First-principles data

| Formula | System | Theory | Remark | Result |
|---|---|---|---|---|
| amorphous SiO2 with 4.1 OH per nm² | reaction O-H* + AlH3(NMe3) → O-AlH2(NMe3)* + H2 (AlH3(NMe3) = trihydrido(trimethylamine)aluminium), 1.45 nm² cell, gas at 10 Pa | transition-state theory on r2SCAN+rVV10 | this method missed its lab check on sticking probabilities; one patch of a glass that a learned potential made; the slab has a lower form | Arrhenius activation energy for reaction from the adsorbed state (250 °C) 0.33 eV; log10 of the attempt frequency for reaction from the adsorbed state in s⁻¹ at 250 °C 11.8; log10 of the forward rate constant from the adsorbed state (s⁻¹) at 250 °C 8.6; log10 k_r (reverse reaction, k_r in s⁻¹) at 250 °C -5.3; log10 of the reactive sticking probability at 250 °C 0.0 |
| TiN(111), with a full layer of O in the places of the next N, and H on one O in three | reaction O-H* + HfCl4 → O-HfCl3* + HCl at a full inhibitor layer of 3-hexyne (bound by hexyne + H* → C6H11*; 3.1 per nm²), 1.62 nm² cell, gas at 10 Pa | transition-state theory on rev-vdW-DF2//r2SCAN+rVV10 | not checked against measurements; from a constrained structure, not a true saddle; the true top may be higher; with estimated vibrations | Arrhenius activation energy for reaction from the adsorbed state (250 °C) 1.64 eV; log10 of the forward rate constant from the adsorbed state (s⁻¹) at 250 °C -4.9; log10 of the reactive sticking probability at 250 °C -18.8 |